Calculated properties

Compound & Space group & Method & Bulk modulus B [GPa] \\
\hline
rhombohedral NaGeAs & #160 & GGA-PBEsol & 37 \\
ScAlPAs & R3m & GGA-PBEsol & 68 \\
hexagonal ScHfTi$_4$ & #174 & HSE & 106 \\
orthorhombic Hf$_2$NbAlC$_4$ & #47 & PET-OMAD-S (machine-learned potential) & 234 \\
NbPdAl & P63/mmc & HSE & 172 \\
tetragonal HfNbAg & #129 & MACE-MPA-0 (machine-learned potential) & 122 \\
monoclinic ordered Hg$_{0.25}$Zn$_{0.75}$Se$_{0.5}$Te$_{0.5}$ & #6 & PET-OMat-S (machine-learned potential) & 45 \\
tetragonal CaPtN & #123 & optB88-vdW & 113 \\
trigonal Hg$_2$ZnSSe$_2$ & #156 & PET-MAD-S 1.6 (machine-learned potential) & 53 \\
hexagonal LiSr$_2$CuAs$_2$ & #187 & PET-MAD-S 1.6 (machine-learned potential) & 50 \\
Pb3CdSn2S6 & C2/m & GGA-PBEsol & 53 \\
orthorhombic Nb$_2$Co$_3$Ni$_3$ & #21 & MACE-MPA-0 (machine-learned potential) & 223 \\
monoclinic ScSeO$_3$Cl & #11 & SevenNet-l3i5 (machine-learned potential) & 50 \\
monoclinic ordered LaPtI$_{0.25}$Br$_{0.75}$ & #8 & rVV10 & 32 \\
tetragonal MgTaRh$_2$ & #123 & PET-OMAD-S (machine-learned potential) & 136 \\
trigonal Hf$_2$CoPdGe$_2$ & #156 & MACE-MPA-0 (machine-learned potential) & 140 \\